DFT results

| Compound | Symmetry | Case | Functional | Remark | Result |
|---|---|---|---|---|---|
| AgCdAlTe3 | #8 | biaxial ε_∥ = +0.8%, (001) plane | HSE06 | - | cell parameter a 15.04 Å; unit-cell edge length b 4.488 Å; c 6.430 Å; crystal density 5.351 g/cm3; mean distance to the closest neighbouring atom 2.682 Å; d_min(Cd–first shell) 2.819 Å |
| Sb4N6Se | #58 | - | HSE06 | - | calculated direct band gap 1.178 eV; VRH shear modulus G 19.06 GPa; Young's modulus (Voigt–Reuss–Hill average) 49.05 GPa; Poisson's ratio (Voigt–Reuss–Hill average) 0.287; v_L (polycrystal) 3.743 km s⁻¹; v_t (polycrystal) 2.047 km s⁻¹ |
| SbInO3 | #62 | - | LAK | - | strong optical absorption onset E_onset at 10 μm⁻¹ 3.187 eV; reflectance R at λ = 589 nm 16.75 %; optical constant n at 589 nm 2.385; extinction coefficient k at 589 nm 0.000; optical constant n at 193 nm 2.262; extinction coefficient k at 193 nm 1.195 |
| CsK2RhO2 | #139 | biaxial ε_∥ = +1%, (001) plane | HSE06 | - | cell parameter a 5.441 Å; c 9.865 Å; crystal density 3.934 g/cm3; mean distance to the closest neighbouring atom 2.376 Å; d_min(Cs–first shell) 3.056 Å; distance from cesium to the furthest atom in its first coordination sphere 3.056 Å |
| Ba4Au2BiP | #47 | - | PBEsol | - | average volume per atom 31.5 Å^3/atom |
| Ni7AgCuSn3 | #44 | - | r²SCAN | - | average DOS within approximately ±0.4 eV of the Fermi level 0.654 states/eV per atom |
| WTi2Al3 | Amm2 | - | SCAN+rVV10 | - | average DOS within approximately ±0.2 eV of the Fermi level 0.638 states/eV per atom |
| Ba2NiPtO6 | #156 | - | LDA+U | doubtful | m_e* 1.86 m0 |